Simulation summary

With r2SCAN+DMFT at 600 K with a fixed double counting, paramagnetic, we obtain for rhombohedral Zr8MnRu3O2 [No. 166] (double counting: fixed, bands: r2scan, kelvin: 600) a charge gap of the paramagnetic DMFT solution of 0.0 eV, an effective mass enhancement from dynamical mean-field theory of 1.19, a DMFT-calculated electronic heat capacity coefficient per f.u. of 26.4 mJ/(mol K²), a long-lived local magnetic moment (DMFT) of 0.91 Bohr magnetons and a DMFT instantaneous local magnetic moment of 2.34 Bohr magnetons. With r2SCAN+DMFT at 600 K with a fixed double counting, paramagnetic, we obtain for Cr2N [Pnnm] (double counting: fixed, bands: r2scan, kelvin: 600) a charge gap of the paramagnetic DMFT solution of 0.0 eV, a maximum persistent local magnetic moment along one axis in the paramagnetic state (DMFT) of 0.69 Bohr magnetons and a maximum DMFT instantaneous local moment √⟨m_z²⟩ of 2.16 Bohr magnetons. In the lab, Cr2N (P-31m) shows a band gap of 0 eV (metallic, no gap). With r2SCAN+DMFT at 600 K with a fixed double counting, paramagnetic, we obtain for cubic CsCrN2 [No. 227] (double counting: fixed, bands: r2scan, kelvin: 600) a charge gap of the paramagnetic DMFT solution of 0.0 eV, an effective mass enhancement from dynamical mean-field theory of 1.21, a DMFT-calculated electronic heat capacity coefficient per f.u. of 4.6 mJ/(mol K²), a maximum persistent local magnetic moment along one axis in the paramagnetic state (DMFT) of 0.20 Bohr magnetons and a maximum DMFT instantaneous local moment √⟨m_z²⟩ of 1.78 Bohr magnetons. With PBEsol+DMFT at 600 K with a fixed double counting, paramagnetic, we obtain for hexagonal ZrNiAsH [No. 187] a charge gap of the paramagnetic DMFT solution of 0.0 eV, an effective mass enhancement from dynamical mean-field theory of 1.10, a DMFT-calculated electronic heat capacity coefficient per f.u. of 0.6 mJ/(mol K²), a maximum DMFT instantaneous local moment √⟨m_z²⟩ of 0.97 Bohr magnetons and a maximum persistent local magnetic moment along one axis in the paramagnetic state (DMFT) of 0.00 Bohr magnetons.